{"compound": "pristine Ir(111)", "system": "surface Ir atom (bonded to 9 Ir, and to Ru of the adsorbate; level with the adsorbate-free surface's top heavy atom) beside intact adsorbed RuO4, adsorbed at an areal density of 0.98/nm²", "method": "RPBE ΔSCF on r2SCAN+rVV10 geometries", "remark": "its lab check passed, but had no case like this; at best metastable, as a reacted form is lower", "core-level Ir 4f7/2 binding energy (from the Fermi level, calibrated to one measured line) [eV]": 60.48, "core-level Ir 4f7/2 binding-energy shift (relative to the substrate's own line) [eV]": -0.32}